At the transition-state theory on HSE06-D3(BJ)//r2SCAN+rVV10 with a ωB97M-V cluster correction level, the etch step H2O2(g) → H2O (near the surface, with no covalent bond to it) + O (on its neighbour Si and a further Si), with the surface's Si-Si parted (the first reaction of H2O2 near the Si-Si back bond of (*Si)2(*SiH)SiH) on Si(100)-(2×1), with one H on each dimer atom (1.18 nm² cell) (remark: r2SCAN+rVV10 missed its lab check on barriers; another bond may react more easily) shows a log10 of the rate of crossing the barrier in s⁻¹ (from the gas at 1 Torr, per free site, 25 °C) of -16.5, a log10 of the rate of crossing the barrier in s⁻¹ (from the gas at 1 Torr, per free site, 250 °C) of -8.5, a log10 of the rate of crossing the barrier in s⁻¹ (from the gas at 1 Torr, per free site, 600 °C) of -4.1, a log10 of the rate constant of crossing the barrier in s⁻¹ (from the adsorbed state, 25 °C) of -10.2, a log10 of the rate constant of crossing the barrier in s⁻¹ (from the adsorbed state, 250 °C) of -0.7 and a log10 of the rate constant of crossing the barrier in s⁻¹ (from the adsorbed state, 600 °C) of 4.3.
At the transition-state theory on r2SCAN+rVV10 level, the etch step (*O)2Si(OH)2 + HF(g) → (*O)SiF(OH)2 + *OH (HF breaking the Si-O back bond, with a neighbouring group of the surface as the proton's relay) on hydroxylated (0001) surface of α-quartz SiO2 with 9.7 geminal silanol groups nm⁻² (1.44 nm² surface cell) (remark: this method missed its lab check on barriers; a higher saddle may lie on the way) shows a log10 of the rate of crossing the barrier in s⁻¹ (from the gas at 1 Torr, per free site, 25 °C) of -17.5, a log10 of the rate of crossing the barrier in s⁻¹ (from the gas at 1 Torr, per free site, 250 °C) of -9.2, a log10 of the rate of crossing the barrier in s⁻¹ (from the gas at 1 Torr, per free site, 600 °C) of -4.7, a log10 of the rate constant of crossing the barrier in s⁻¹ (from the adsorbed state, 25 °C) of -16.5, a log10 of the rate constant of crossing the barrier in s⁻¹ (from the adsorbed state, 250 °C) of -4.3 and a log10 of the rate constant of crossing the barrier in s⁻¹ (from the adsorbed state, 600 °C) of 2.2.